Computed values

Q: What does PET-MAD-S 1.6 (machine-learned potential) give for GaBa$_{2}$ (space group I4/mcm)?
A: The elastic stiffness coefficient c$_{44}$ is 9.20 GPa, the Voigt-Reuss-Hill Poisson ratio ν$_{VRH}$ is 0.250, the longitudinal acoustic velocity (polycrystalline average) is 2.689 km s⁻¹, the transverse sound velocity v$_{t}$ of the polycrystalline aggregate is 1.552 km s⁻¹ and the Debye temperature Θ$_{D}$ from the average sound velocity is 145.3 K.

Task: estimate the PET-OMAD-S+D3(BJ) (machine-learned potential) result for BiInSnSe (space group P3m1).
Answer: elastic stiffness coefficient c$_{44}$ 14.48 GPa and Voigt-Reuss-Hill Poisson ratio ν$_{VRH}$ 0.351

Task: estimate the PET-OMAD-S (machine-learned potential) result for Al$_{2}$RuTi (space group P-6m2).
Answer: elastic stiffness coefficient c$_{44}$ 96.03 GPa, Voigt-Reuss-Hill Poisson ratio ν$_{VRH}$ 0.262, longitudinal acoustic velocity (polycrystalline average) 6.373 km s⁻¹, transverse sound velocity v$_{t}$ of the polycrystalline aggregate 3.621 km s⁻¹ and Debye temperature Θ$_{D}$ from the average sound velocity 487.4 K

Q: What does PET-MAD-S 1.6 (machine-learned potential) give for ordered In0.6Ga0.2Al0.2N (space group No. 160)?
A: The elastic stiffness coefficient c$_{44}$ is 59.05 GPa, the Voigt-Reuss-Hill Poisson ratio ν$_{VRH}$ is 0.303, the empirically predicted hardness H$_{V}$ is 10.66 GPa, the longitudinal acoustic velocity (polycrystalline average) is 6.345 km s⁻¹, the transverse sound velocity v$_{t}$ of the polycrystalline aggregate is 3.371 km s⁻¹ and the Debye temperature Θ$_{D}$ from the average sound velocity is 469.1 K.

Q: What does PET-MAD-S 1.6 (machine-learned potential) give for InTi$_{2}$Hf (space group P4/mmm)?
A: The elastic stiffness coefficient c$_{44}$ is 61.44 GPa, the Voigt-Reuss-Hill Poisson ratio ν$_{VRH}$ is 0.298, the longitudinal acoustic velocity (polycrystalline average) is 4.339 km s⁻¹, the transverse sound velocity v$_{t}$ of the polycrystalline aggregate is 2.327 km s⁻¹ and the Debye temperature Θ$_{D}$ from the average sound velocity is 289.3 K.

Task: estimate the MACE-MPA-0 (machine-learned potential) result for AuNaRb$_{2}$O (space group P4/mmm).
Answer: elastic stiffness coefficient c$_{44}$ 9.47 GPa, Voigt-Reuss-Hill Poisson ratio ν$_{VRH}$ 0.264, longitudinal acoustic velocity (polycrystalline average) 2.669 km s⁻¹, transverse sound velocity v$_{t}$ of the polycrystalline aggregate 1.511 km s⁻¹ and Debye temperature Θ$_{D}$ from the average sound velocity 162.1 K

Task: estimate the PET-OMat-S (machine-learned potential) result for CoRhBaP$_{2}$ (space group I-4m2).
Answer: elastic stiffness coefficient c$_{44}$ 37.87 GPa, Voigt-Reuss-Hill Poisson ratio ν$_{VRH}$ 0.310, longitudinal acoustic velocity (polycrystalline average) 4.288 km s⁻¹, transverse sound velocity v$_{t}$ of the polycrystalline aggregate 2.249 km s⁻¹ and Debye temperature Θ$_{D}$ from the average sound velocity 279.8 K

Task: estimate the PET-OMat-S (machine-learned potential) result for NiYP$_{2}$ (space group I-4m2).
Answer: elastic stiffness coefficient c$_{44}$ 91.93 GPa, Voigt-Reuss-Hill Poisson ratio ν$_{VRH}$ 0.230, longitudinal acoustic velocity (polycrystalline average) 6.573 km s⁻¹, transverse sound velocity v$_{t}$ of the polycrystalline aggregate 3.895 km s⁻¹ and Debye temperature Θ$_{D}$ from the average sound velocity 502.5 K

Task: estimate the HISS result for OsFrF$_{6}$ (space group R-3).
Answer: elastic stiffness coefficient c$_{44}$ 3.02 GPa, largest on-site spin moment 1.780 Bohr magnetons, Voigt-Reuss-Hill Poisson ratio ν$_{VRH}$ 0.177, longitudinal acoustic velocity (polycrystalline average) 1.529 km s⁻¹, transverse sound velocity v$_{t}$ of the polycrystalline aggregate 0.958 km s⁻¹ and Debye temperature Θ$_{D}$ from the average sound velocity 115.1 K

Q: What does PET-OMat-S (machine-learned potential) give for Mg$_{3}$BN$_{3}$ (space group P4/mmm)?
A: The elastic stiffness coefficient c$_{44}$ is 35.95 GPa and the Voigt-Reuss-Hill Poisson ratio ν$_{VRH}$ is 0.287.

Q: What does PET-OMat-S (machine-learned potential) give for Cu$_{2}$Sc$_{3}$Mg$_{3}$ (space group P-62m)?
A: The elastic stiffness coefficient c$_{44}$ is 31.24 GPa, the Voigt-Reuss-Hill Poisson ratio ν$_{VRH}$ is 0.301, the longitudinal acoustic velocity (polycrystalline average) is 5.250 km s⁻¹, the transverse sound velocity v$_{t}$ of the polycrystalline aggregate is 2.800 km s⁻¹ and the Debye temperature Θ$_{D}$ from the average sound velocity is 341.8 K.

Task: estimate the PET-OMat-S (machine-learned potential) result for Al$_{3}$Ga$_{4}$N$_{7}$ (space group R3m).
Answer: elastic stiffness coefficient c$_{44}$ 128.3 GPa, Voigt-Reuss-Hill Poisson ratio ν$_{VRH}$ 0.209, longitudinal acoustic velocity (polycrystalline average) 8.412 km s⁻¹, transverse sound velocity v$_{t}$ of the polycrystalline aggregate 5.099 km s⁻¹ and Debye temperature Θ$_{D}$ from the average sound velocity 801.5 K

Task: estimate the PET-MAD-S 1.6 (machine-learned potential) result for HgLaMg$_{2}$P$_{3}$ (space group P6$_{3}$/mmc).
Answer: elastic stiffness coefficient c$_{44}$ 22.17 GPa, Voigt-Reuss-Hill Poisson ratio ν$_{VRH}$ 0.270, longitudinal acoustic velocity (polycrystalline average) 4.655 km s⁻¹, transverse sound velocity v$_{t}$ of the polycrystalline aggregate 2.612 km s⁻¹ and Debye temperature Θ$_{D}$ from the average sound velocity 299.5 K

Task: estimate the DFT-PBEsol result for ZnCaLiF$_{6}$ (space group P312).
Answer: elastic stiffness coefficient c$_{44}$ 39.23 GPa, Voigt-Reuss-Hill Poisson ratio ν$_{VRH}$ 0.332, longitudinal acoustic velocity (polycrystalline average) 5.298 km s⁻¹, transverse sound velocity v$_{t}$ of the polycrystalline aggregate 2.659 km s⁻¹ and Debye temperature Θ$_{D}$ from the average sound velocity 385.7 K

Q: What does MACE-MPA-0 (machine-learned potential) give for V$_{2}$BaAs$_{2}$O$_{11}$ (space group R-3m)?
A: The elastic stiffness coefficient c$_{44}$ is 31.03 GPa, the Voigt-Reuss-Hill Poisson ratio ν$_{VRH}$ is 0.288, the longitudinal acoustic velocity (polycrystalline average) is 5.369 km s⁻¹, the transverse sound velocity v$_{t}$ of the polycrystalline aggregate is 2.929 km s⁻¹ and the Debye temperature Θ$_{D}$ from the average sound velocity is 393.4 K.

Q: What does PET-OMAD-S (machine-learned potential) give for Sn3Si5Ge8 (space group R3m)?
A: The elastic stiffness coefficient c$_{44}$ is 26.79 GPa, the Voigt-Reuss-Hill Poisson ratio ν$_{VRH}$ is 0.286, the empirically predicted hardness H$_{V}$ is 4.745 GPa, the longitudinal acoustic velocity (polycrystalline average) is 4.725 km s⁻¹, the transverse sound velocity v$_{t}$ of the polycrystalline aggregate is 2.586 km s⁻¹ and the Debye temperature Θ$_{D}$ from the average sound velocity is 298.5 K.